Simulation summary

[r²SCAN ΔSCF] a-InGaZnO4 cooled at a rate of 3 × 10¹² K/s, Zn atom (with a share of the trapped electrons; neighbours O at 1.97, 2.03 and 2.18 Å; nearest metal Ga at 2.44 Å; 1.89 Å from the defect) at an O vacancy holding one H (charge -1; as H on metal; the missing O was bonded to 1 In, 1 Ga and 2 Zn; nearest metals Ga at 1.7 Å, Zn at 1.9 Å, In at 2.4 Å, Zn at 2.5 Å and Ga at 3.5 Å) (remark: not checked against measurements; a learned potential made the glass; it may ionize in a larger cell; metals trap two of the electrons, and in HSE06 such forms are almost never as stable as charge +1; without the cell's charged background, about 0.2 eV higher per unit of positive charge): E_B(Zn 2p) − ⟨E_B(Zn 2p, defect-free film)⟩ = -0.42 eV
[PBEsol ΔSCF on HSE06 geometries] amorphous HfO2 on amorphous InGaZnO4, Zn atom (bonded to 4 O at 1.93 to 2.16 Å; 2.2 Å from the defect's centre; 6.8 Å into the amorphous InGaZnO4 from the interface) at an O vacancy (charge 0; 6.5 Å into the amorphous InGaZnO4 from the interface) in a stack (remark: atoms' shifts narrowly missed their lab check; one small model of the interface): XPS binding-energy shift of Zn 2p from the same atom's defect-free value = 0.40 eV, Zn 2p binding-energy shift excluding final-state screening, vs. the same atom with no defect = 0.78 eV, final-state term of ΔE_B(Zn 2p) relative to the same atom in the defect-free model = -0.38 eV
[HSE06 ΔSCF on r²SCAN geometries] non-crystalline In–Ga–Zn oxide with [In]:[Ga]:[Zn] = 4:2:3, Zn atom (neighbours O at 1.92, 1.99 and 2.00 Å; H at 1.58 Å; nearest metal In at 3.02 Å; 1.58 Å from the defect) at an O vacancy holding one H (charge -1; as H on metal; the missing O was bonded to 1 In, 1 Ga and 2 Zn; nearest metals Zn at 1.6 Å, In at 2.0 Å, In at 2.2 Å, Zn at 2.3 Å and Ga at 3.0 Å) (remark: not checked against measurements; a learned potential made the glass; it may ionize in a larger cell; metals trap two of the electrons, and in HSE06 such forms are almost never as stable as charge +1; without the cell's charged background, about 0.2 eV higher per unit of positive charge): E_B(Zn 2p) − ⟨E_B(Zn 2p, defect-free film)⟩ = -0.12 eV
[PBEsol ΔSCF on r²SCAN geometries] B4 ZnO, Mo incorporated on the Zn sublattice, charge +4, atom: Zn with 4 O at 1.90 to 2.37 Å, 3.3 Å from the defect (remark: such values missed their lab check, which had only other elements): Zn 2p XPS chemical shift relative to the defect-free host = 1.95 eV
[r²SCAN ΔSCF] non-crystalline In–Ga–Zn oxide with [In]:[Ga]:[Zn] = 5:1:3, Zn atom (neighbours O at 1.92, 1.97, 1.98 and 2.17 Å; nearest metal In at 2.91 Å), sample 4, generated by quenching, no defect introduced (remark: not checked against measurements; a learned potential made the glass): E_B(Zn 2p) − ⟨E_B(Zn 2p, defect-free film)⟩ = 0.57 eV
[LAK ΔSCF on r²SCAN geometries] a-InZnO (In:Zn = 1:5), Zn atom (with a share of the trapped electrons; neighbours O at 1.91, 1.98 and 2.00 Å; nearest metal Zn at 2.46 Å; 4.1 Å from the defect) at interstitial H (charge -1; as a hydroxyl; nearest metals Zn at 2.4 Å, Zn at 2.5 Å, Zn at 2.5 Å, Zn at 2.5 Å and Zn at 2.6 Å) (remark: not checked against measurements; a learned potential made the glass; it may ionize in a larger cell; metals trap two of the electrons, and in HSE06 such forms are almost never as stable as charge +1; without the cell's charged background, about 0.2 eV higher per unit of positive charge): E_B(Zn 2p) − ⟨E_B(Zn 2p, defect-free film)⟩ = -0.30 eV
[HSE06 ΔSCF on r²SCAN geometries] non-crystalline In–Ga–Zn oxide with [In]:[Ga]:[Zn] = 3:1:2, Zn atom (with a share of the trapped electrons; neighbours O at 1.95, 2.03 and 2.06 Å; nearest metal Ga at 2.42 Å; 1.85 Å from the defect) at an O vacancy (charge 0; the missing O was bonded to 1 In, 1 Ga and 2 Zn; nearest metals Ga at 1.8 Å, Zn at 1.9 Å, Zn at 2.4 Å, In at 2.5 Å and In at 3.4 Å) (remark: not checked against measurements; a learned potential made the glass): E_B(Zn 2p) − ⟨E_B(Zn 2p, defect-free film)⟩ = -0.09 eV
[LAK ΔSCF on r²SCAN geometries] non-crystalline In–Ga–Zn oxide with [In]:[Ga]:[Zn] = 1:3:6, Zn atom (with a share of the trapped electrons; neighbours O at 2.02, 2.05 and 2.07 Å; nearest metal Zn at 2.51 Å; 5.13 Å from the defect) at interstitial H (charge -1; as a hydroxyl; nearest metals Zn at 2.5 Å, Zn at 2.6 Å, Zn at 2.7 Å, Ga at 2.8 Å and Ga at 2.8 Å) (remark: not checked against measurements; a learned potential made the glass; metals trap two of the electrons, and in HSE06 such forms are almost never as stable as charge +1; without the cell's charged background, about 0.2 eV higher per unit of positive charge): E_B(Zn 2p) − ⟨E_B(Zn 2p, defect-free film)⟩ = 0.13 eV